DFT results

Task: estimate the r2SCAN result for an O vacancy with added 2 F near the interface of SiO2 on relaxed Si0.5Ge0.5(001) (0.0 Å into the amorphous SiO2 from interface 1) (remark: one site in one model; not checked against measurements).
Answer: binding energy (positive if bound) relative to 2 separate atoms of interstitial F 8.8 Å into the Si0.5Ge0.5 (Fermi level at the VBM of Si0.5Ge0.5) 3.78 eV, binding energy (positive if bound) relative to 2 separate atoms of interstitial F 8.8 Å into the Si0.5Ge0.5 (Fermi level at mid-gap of Si0.5Ge0.5) 4.21 eV and binding energy (positive if bound) relative to 2 separate atoms of interstitial F 8.8 Å into the Si0.5Ge0.5 (Fermi level at the CBM of Si0.5Ge0.5) 3.62 eV

Task: estimate the rev-vdW-DF2 result for an ordered monolayer of the sulfonic acid C10H5F17O3S (R-SO3H → RSO3* + ½ H2, R = 1H,1H,2H,2H-perfluorodecyl) on bare Au(111) (2.75 molecules per nm², 1 per cell) (remark: without the herringbone reconstruction).
Answer: number of gauche bonds in the tails 0 per cell, mean number of bonds to the surface 2 per molecule and mean bond length from the molecule's O to the surface's Au 2.33 Å

Q: What does r2SCAN on r2SCAN+rVV10 geometries give for intact adsorbed Ru(EtCp)2 on bare Si₀.₅Ge₀.₅(100) slab with surface dimers buckled in a p(2 × 2) pattern (surface coverage 0.82 nm⁻²) (remark: one random arrangement of the alloy; partly dissociated, with a bond stretched by over 18%)?
A: The shift of the vacuum level by the adsorbate (relative to the adsorbate-free surface) is -1.12 eV.

Task: estimate the r2SCAN-D4//ωB97X-D3(BJ) result for the reactant complex of the gas-phase protolysis MoH2(EtCp)2 + CH3OH → MoH2(CH3O)(EtCp) + EtCpH (singlet; EtCpH: 1-ethylcyclopentadiene) (remark: not checked against measurements).
Answer: enthalpy at 298 K relative to the separated reactants -29.8 kJ/mol